Simulation summary

Formula & Space group & Case & experimental value & Theory & Remark & Result \\
\hline
tetragonal Ga3P2Bi & I-4m2, No. 119 & - & - & HSE06 hybrid DFT & - & computed Eg (direct) 0.220 eV \\
trigonal AuCuSn2 & P-3m1, No. 164 & - & - & PW91 & - & D(E) averaged from about 0.4 eV below to about 0.4 eV above EF 0.347 states/eV per atom \\
orthorhombic TaNbAs2 & Imm2, No. 44 & +1.6% biaxial strain in the (100) plane & - & DFT (PBEsol) & - & E_strain 6.792 meV atom⁻¹; direction-averaged in-plane stress σip (positive for tension) 4.186 GPa \\
monoclinic Si4GeSn3 & P2, No. 3 & - & - & r2SCAN meta-GGA & - & volume per atom 25.5 Å³ per atom \\
MnVSi2 & P21 & - & - & MACE-MPA-0 (machine-learned potential) & without LO-TO splitting & highest Γ-point phonon frequency 421 cm^-1 \\
orthorhombic TiReB & Fmmm, No. 69 & - & - & DFT (PBEsol) & - & D(E) averaged from about 0.2 eV below to about 0.2 eV above EF 0.418 states/eV per atom \\
orthorhombic MgAl2 & Cmcm, No. 63 & - & - & EAM (force field) & - & volume per atom 18.5 Å³ per atom \\
Tl6TeO6 & R-3 & - & - & DFT (PBE) & - & directionally averaged hole effective mass (harmonic mean) 0.989 m₀ \\
calcite-type NaNO3 & - & at 1.5 GPa & NaNO3 (soda niter (calcite type), R-3c) at ambient pressure: a = 5.07, c = 16.829 Å (298 K, X-ray diffraction); NaNO3 (trigonal, R-3c) at ambient pressure: density 2.26 g/cm³ (single crystal) & DFT (PBE) & - & lattice parameter along the a axis 5.113 angstrom; unit cell dimension c 16.48 angstrom; ρ 2.269 g/cm³; average nearest-neighbor distance ⟨dNN⟩ 1.492 angstrom; d_min(N–first shell) 1.266 angstrom; distance from nitrogen to the furthest atom in its first coordination sphere 1.266 angstrom \\
trigonal B2AsSb & P3m1, No. 156 & - & - & GW (G0W0 from PBE) & - & computed Eg (direct) 1.677 eV \\
hexagonal Mn3Ni3SbP2 & P-6, No. 174 & +2.4% biaxial strain in the (0001) plane & - & DFT-LDA & - & D(E) averaged from about 0.2 eV below to about 0.2 eV above EF 0.716 states/eV per atom; spin polarisation near the Fermi level -65.57 %; largest atomic spin magnetic moment 2.235 μ_B \\
trigonal HfTiNbN3 & P-3m1, No. 164 & +3% uniaxial strain along [0001] & - & vdW-DF-cx & - & D(E) averaged from about 0.4 eV below to about 0.4 eV above EF 0.405 states/eV per atom \\
MgO & Fm-3m & - & shear modulus 130.8 GPa (periclase, single crystal, 298 K, Hill average from single-crystal moduli), Young's modulus 310 GPa (ceramic, 298 K), C11 293 GPa (cubic, single crystal, 298 K), C12 95.36 GPa (single crystal, 298 K), C44 155.8 GPa (293 K) & PBE+D3 & - & modulus of rigidity (Hill average) 128.5 GPa; isotropic Young's modulus in the Voigt–Reuss–Hill (VRH) scheme 304.0 GPa; C11 302.2 GPa; C12 88.68 GPa; C44 145.4 GPa \\
FeSi-type RuSi & - & - & - & PET-OMat-S (machine-learned potential) & - & frequency of the lowest Γ-point optical mode (negative values denote imaginary frequencies) 130.4 cm^-1 \\
L12 Ni3Fe & - & - & a = 3.545 Å (AuCu3 I type (L1_2)) & DFT (PBE) & - & lattice parameter along the a axis 3.546 angstrom; ρ 8.637 g/cm³; average nearest-neighbor distance ⟨dNN⟩ 2.507 angstrom \\
monoclinic RuNiCu4Al6 & P2/m, No. 10 & - & - & SevenNet-0 (machine-learned potential) & - & volume per atom 13.8 Å³ per atom \\
hexagonal MoSeTe & P-6m2, No. 187 & -4.5% biaxial strain in the (0001) plane & - & r2SCAN+D3(BJ) & - & E_strain 60.20 meV atom⁻¹; direction-averaged in-plane stress σip (positive for tension) -10.14 GPa \\
orthorhombic YSc2InN4 & Pmm2, No. 25 & -1% biaxial strain in the (001) plane & - & DFT (PBEsol) & - & computed band gap 0.60 eV \\
NbW & P4/mmm & - & - & DFT (PBEsol) & - & volume per atom 16.8 Å³ per atom \\
CaPd2As2 & I4/mmm & +3% biaxial strain in the (001) plane, other dimensions held & - & DFT (PBEsol) & - & average nearest-neighbor distance ⟨dNN⟩ 2.705 angstrom; d_min(Ca–first shell) 3.360 angstrom; distance from calcium to the furthest atom in its first coordination sphere 3.367 angstrom \\
SnC & R3m & - & - & DFT (PBEsol) & - & computed Eg (direct) 0.841 eV \\
monoclinic TiPtSi2 & P21/m, No. 11 & +2.25% biaxial strain in the (001) plane, other dimensions held & - & PET-MAD-S 1.6 (machine-learned potential) & doubtful: it relaxed to a cell whose proportions differ from the given one's by over 8% & E_strain 10.17 meV atom⁻¹; direction-averaged in-plane stress σip (positive for tension) 4.274 GPa \\
tetragonal GaAlBi2 & P-4m2, No. 115 & -1% uniaxial strain along [001] & - & PET-OMat-S+D3(BJ) (machine-learned potential) & - & frequency of the lowest Γ-point optical mode (negative values denote imaginary frequencies) 31.51 cm^-1 \\
tetragonal SrAg2Al2 & I4/mmm, No. 139 & on the lattice of SrAg2Sn2 & - & DFT-LDA & - & average nearest-neighbor distance ⟨dNN⟩ 2.843 angstrom; average distance from the Al site to its 5 nearest neighbors 2.721 angstrom \\